## NbTaHfC₃ (I4mm), (110) facet, 9.0 Å film
r2SCAN+D3(BJ)-ATM results
remark: doubtful
work function: 3.35 eV

## CoNiAs2 (Pnnm), (001) surface, 12.7 Å film
PBE results
work function: 5.01 eV

## Li2PdGa (F-43m), (110) surface, 8.5 Å film
PBE results
work function: 3.59 eV

## NbTaCN (R3m), (112̄0) facet, 7.8 Å film
PBEsol results
work function: 3.96 eV

## Mo₂W, (110) surface slab, about 9 Å thick, with Ta for the outermost Mo
PBEsol results
work function: 4.81 eV

## ordered Ta₀.₅Nb₀.₅C (P4/mmm), (110) facet, 8.9 Å film
PBEsol results
work function: 3.66 eV

## PbK₂PCl (Cmmm), (100) facet, 6.5 Å film
r²SCAN results
work function: 2.46 eV

## SiP, C_P defect (site 2 of 3) in a sheet, 1 in 18
PBE results
work function: 5.20 eV

## NbW3S4Se4 (Cm), sheet, 2 layers
LDA results
work function: 5.83 eV

## S-phase Al₂CuMg, (001) facet, 14.2 Å film
r²SCAN results
work function: 4.33 eV

## PtNiSi2 (Pmn21), (100) surface, 7.0 Å film
r2SCAN+rVV10 results
work function: 4.99 eV

## PdAuCu2Sn2 (I4mm), (100) surface, 8.0 Å film
PBE results
work function: 4.51 eV

## rock-salt HfN (Fm-3m), (001) surface, 20.4 Å film
AM05 results
work function: 1.95 eV
measured: HfN (Fm-3m): work function = 3.7 eV

## IrCoCdSi (P4mm), (110) surface, 8.0 Å film
PBEsol results
work function: 4.77 eV

## CdAu₂Ca, (110) surface slab, about 7 Å thick
PBEsol results
work function: 3.62 eV

## InSbSe₃, 2D form
r²SCAN results
work function: 5.52 eV

## La2Cu2In (P4/mbm), (101) surface, 5.3 Å film
PBE results
work function: 2.71 eV

## ReSSe (R3m), 2D form, 3 layers
PBE+D3(BJ) results
remark: doubtful
work function: 4.18 eV

## RuNiSi2 (P21), (001) surface, 4.6 Å film
PBEsol results
work function: 4.52 eV

## Ag, (110) facet, 17.6 Å film
PBE results
work function: 4.19 eV
measured: work function = 4.52 eV (single crystal, (110) face, photoelectric)

## Sn₆Ge₃PbSi₂ (C2), (100) facet, 6.6 Å film
RPBE results
work function: 4.44 eV

## WTaSi₄ (Cmmm), (010) facet, 8.0 Å film
r2SCAN+SOC results
work function: 4.33 eV

## AuCu3Sn4 (P-3m1), (10-10) surface, 3.7 Å film
PBEsol results
work function: 4.36 eV

## TiGeSi (C2/c), (001) surface, 8.6 Å film
PBEsol results
work function: 3.94 eV

## WZrC₂ (P6̄m2), (112̄0) facet, 7.7 Å film
PBEsol results
work function: 3.90 eV

## ordered NbSTe₀.₂₅Se₀.₇₅, 2D form
PBE results
remark: doubtful
work function: 5.75 eV

## NbTiO₄ (Cmmm), (010) facet, 3.4 Å film
WC results
work function: 5.16 eV

## fluorite-type In₂Au, (111) facet, 11.3 Å film
r²SCAN results
work function: 4.17 eV

## rutile VO₂ (P4₂/mnm), (100) facet, 9.1 Å film
r²SCAN results
work function: 5.96 eV
measured: VO2 (P21/c): work function = 4.81 eV

## Sn₂Ni₃ (Pnma), (001) facet, 16.4 Å film
r²SCAN results
work function: 4.71 eV

## B2NP (R3m), (11-20) surface, 4.4 Å film
vdW-DF2 results
work function: 5.61 eV

## PtZrSi (Pnma), (010) facet, 5.9 Å film
AM05 results
work function: 4.12 eV